Slack's formula on r2SCAN+rVV10's elastic constants predicts that CuLuSe₂ (P2₁/c) has a lattice thermal conductivity at 300 K by Slack's formula of 2.8 W/(m K).
PBE gives Ruddlesden-Popper HfSr₂O₄ a theoretical band gap of 3.69 eV.